## orthorhombic YZnNiGe2 (F222, orthorhombic)
HSE06 results
calculated electronic band gap: 0.00 eV